DFT results

Task: estimate the CCSD(T)//ωB97X-D3(BJ) result for the gas-phase electron-impact dissociative ionization Mg(O₂CH)₂ + e⁻ → O₂CH⁺ (rearranged) + Mg(O₂CH) + 2e⁻ (remark: not checked against measurements).
Answer: E_th (thermochemical, 0 K) 13.23 eV